First-principles data

A Fe interstitial in wurtzite zinc telluride [P6_3mc] was studied in the study of a defect in DD-RSH-CAM (in r²SCAN+rVV10's lattice), where its DD-RSH-CAM donor ionization energy equals 0.16 eV and its deepest defect level from the nearest band edge (DD-RSH-CAM) equals 1.25 eV.